Simulation summary

| Compound | Space group | Case | Functional | Bulk modulus K [GPa] | experiment |
|---|---|---|---|---|---|
| CsCl-type AlRh | - | - | DFT-PBE | 196 | - |
| MgCuS2 | P-4m2, no. 115 | - | DFT (LDA) | 75 | - |
| B1 CdS | - | - | DFT-PBE | 72 | CdS (P63mc): bulk modulus = 61.5 GPa |
| SnAuMgLi | F-43m, no. 216 | constrained to the LiMgPdSn lattice | DFT-PBEsol | 103 | - |
| ZrO2 | Fm-3m, no. 225 | constrained to the CeO2 lattice | r²SCAN+rVV10 | 102 | ZrO2 (cubic, Fm-3m): bulk modulus = 239 GPa (film, nanostructure, nanocrystalline, 5-10 nm grains, stabilizer-free, derived from indentation, nanoindentation) |
| Zr2Hf4CP5 | Cm, no. 8 | - | MACE-MPA-0 (machine-learned potential) | 138 | - |
| InLiPt2 | P4/mmm, no. 123 | - | DFT-PBEsol | 153 | - |
| Ge3CO8 | C2, no. 5 | - | DFT-PBEsol | 36 | - |